Calculated properties

## amorphous SiO$_{2}$ with 4.1 OH/nm², band of the Si-O stretch of O bonded to Hf and Si (mixed with the symmetric Hf-O stretch of O bonded to Hf and Si; motion of the slab's own bonds; the higher in wavenumber of 2 such; one mode per cell) at the reacting site after the step (O)2HfCl2* + H2O → (O)2HfCl(OH)* + HCl (earlier: HfCl4 binds at O-H and loses Cl as HCl, then the grafted group loses Cl as HCl to another O-H), 1.5 nm² supercell
rev-vdW-DF2 results
remark: one small patch, and a learned potential made the glass; the product may have lower forms
mean length of the stretching bonds: 1.605 Å